Calculated properties

Ge3N4 (P31c), Cr_{Ge} defect (site 2 of 2), sublattice concentration 1/12; DFT (LDA) (remark: doubtful: it includes the strain energy of another functional's geometry); ΔE_sub 0.60 eV
In3Ni2 (P-3m1), W_{Ni} defect, sublattice concentration 1/12; DFT-PBEsol (remark: doubtful); ΔE_sub 2.87 eV
high-pressure clinoenstatite (MgSiO3), Nb_{Si} defect, sublattice concentration 1/8; DFT (LDA) (remark: doubtful: it includes the strain energy of another functional's geometry); ΔE_sub 3.03 eV
thoreaulite (SnTa2O6), Pb_{Sn} defect, sublattice concentration 1/4; r2SCAN-L (remark: doubtful: it includes the strain energy of another functional's geometry); ΔE_sub -0.29 eV
Au2Pt3 (P-3m1), Cd_{Au} defect, sublattice concentration 1/14; MACE-MPA-0 (machine-learned potential); ΔE_sub -0.96 eV
TiFe2Ir (F-43m), Ag substituting for Ir, 1 in 8; SevenNet-l3i5 (machine-learned potential); ΔE_sub 2.11 eV
Ta2N (P-31m), Ru substituting for Ta, 1 in 18; PET-OMat-S (machine-learned potential); ΔE_sub 1.99 eV
ZnCuNiSr (R3m), Co_{Ni} defect, sublattice concentration 1/8; WC (remark: doubtful: it includes the strain energy of another functional's geometry); ΔE_sub 0.73 eV
RhTa2C (R-3m), substitutional vanadium on the Ta site, sublattice concentration 1/14; mBEEF (remark: doubtful: it includes the strain energy of another functional's geometry); ΔE_sub 0.11 eV
MgTi (P4/nmm), Sn substituting for Mg, 1 in 18; PET-OMat-S (machine-learned potential); ΔE_sub -0.71 eV
VMo3Se3Te5 (P3m1), Al_{Mo} defect (site 2 of 3), sublattice concentration 1/9; optB88-vdW (remark: doubtful: it includes the strain energy of another functional's geometry); ΔE_sub 1.52 eV
GaTa2C MAX phase (P6_3/mmc), As_{Ga} defect, sublattice concentration 1/8; SOGGA11 (remark: doubtful: it includes the strain energy of another functional's geometry); ΔE_sub 0.16 eV
V5Ta5Ge6 (Amm2), Ga_{Ge} defect (site 2 of 4), sublattice concentration 1/12; DFT-HSE06 (remark: doubtful: it includes the strain energy of another functional's geometry); ΔE_sub 0.24 eV
SrPd6Si4 (P-6m2), Pt substituting for Pd (12-fold site), 1 in 18; DFT-PBEsol; ΔE_sub -0.20 eV
Ag2BaSiSTe3 (Cm), Ga_{Si} defect, sublattice concentration 1/4; DFT-HSE06; ΔE_sub 0.17 eV
Pt2RuTa (P4/mmm), W_{Ta} defect, sublattice concentration 1/8; rVV10 (remark: doubtful: it includes the strain energy of another functional's geometry); ΔE_sub 1.76 eV